DFT results

Formula; Case; Method; Remark; Result
silanol-terminated SiO₂ (α-cristobalite, (101) face) with 4.9 single ≡Si–OH sites per nm²; "C atom (in C9H24HfN3; bonded to 3 H and C; one of 3 alike) of the adsorbed product of the step O-H* + Hf(NEtMe)4 → O-Hf(NEtMe)3* + HNEtMe, coverage 0.61 per nm²"; r²SCAN ΔSCF on r²SCAN+rVV10 geometries; "its lab check passed, but had no case like this; the product may have lower forms"; core-level C 1s binding energy (from the vacuum level of the adsorbate-free surface, calibrated to one measured line) 289.91 eV
gas-phase reaction ZrCp2(NEtMe)2 → ZrCp2(NEtMe) + NEtMe; -; ωB97M-V//PBE0-D3(BJ); not checked against measurements; "bond dissociation enthalpy at 298 K 289.3 kJ/mol; Gibbs energy of reaction at 298 K and 1 bar 222 kJ/mol; Gibbs energy of reaction at 500 K and 1 bar 177 kJ/mol; Gibbs energy of reaction at 700 K and 1 bar 133 kJ/mol"
a-InGaZnO₄; one H2 molecule, at one cell's bottleneck, centred 1.51 Å from the nearest atom of the undisturbed glass, closest contact H to O 1.86 Å, at the transition state; r²SCAN+rVV10; "a learned potential made the glass; bonds of the glass change; for the intact gas, which may also react with the glass; the gas reacts beyond the saddle"; "Bader charge of the molecule -0.02 e; bond length in the molecule 0.768 Å; largest displacement of an atom of the glass 0.87 Å; strain energy of the glass 0.90 eV"
the reaction Ru(EtCp)(dmpd)(g) + 2 (CH3)3CNH2(g) → Ru(s) + 10 C2H4(g) + 2 HCN(g); dmpd: 2,4-dimethylpentadienyl; r²SCAN+rVV10//rev-vdW-DF2; this method missed its lab check, putting depositions too far uphill; "electronic reaction energy 11.68 eV; reaction free energy with each gas at 1 bar (200 °C) 3.61 eV; reaction free energy with each gas at 1 bar (300 °C) 2.11 eV; reaction free energy with each gas at 1 bar (400 °C) 0.64 eV"